formula, space group, case, method, remark, result
AuSi, Immm, on the lattice of CuSi, DFT-PBEsol, without LO-TO splitting, highest zone-center phonon 612 cm⁻¹
HfV2C, Cmmm, on the lattice of HfTi2C, WC, -, magnetic moment 0.00 μB per atom
cobalt distannide, "I4/mcm, no. 140", "ε_[100] = +1.2%, uniaxial", hybrid DFT (HSE06), without LO-TO splitting, highest zone-center phonon 234 cm⁻¹
GaAgMgSe2S, "P1, no. 1", -, DFT-PBEsol, -, formation energy -0.71 eV per atom
BaNaSF, "P4/nmm, no. 129", "ε_[001] = +1.2%, uniaxial", DFT (r2SCAN), -, lattice constant a 4.302 Å; lattice constant c 9.799 Å; density 3.870 g/cm³; mean distance to the nearest neighbour 2.706 Å; shortest distance from Ba to its first shell of neighbours 2.643 Å; longest distance from Ba to its first shell of neighbours 2.643 Å
ordered AlP0.875As0.125, "R3m, no. 160", -, DFT (LDA), -, hole mass (harmonic mean over directions) 0.406 m_e
Zn2Cd4STe5, "P3m1, no. 156", -, PET-OMat-S+D3(BJ) (machine-learned potential), -, shear modulus (Hill average) 12.98 GPa; Young's modulus (Hill average) 35.36 GPa; elastic constant C11 58.99 GPa; elastic constant C12 33.40 GPa; elastic constant C13 30.48 GPa; elastic constant C33 80.59 GPa
sodium tribromide, "P-1, no. 2", -, r2SCAN+SOC, -, volume 33.4 Å³ per atom
TiAuAgCs2S4, "C222, no. 21", pressurized to 0.5 GPa, DFT (LDA), -, volume 24.9 Å³ per atom
ordered Si0.25Ge0.75, "R3m, no. 160", under biaxial strain of +1.5% in the (0001) plane, hybrid DFT (HSE06), -, theoretical band gap 0.73 eV
SrHe2TiF6, "Fm-3m, no. 225", -, DFT (LDA), without LO-TO splitting, highest zone-center phonon 659 cm⁻¹
Cu2CaSiSe4, "I-42m, no. 121", -, r2SCAN+D4, -, static dielectric constant 10.4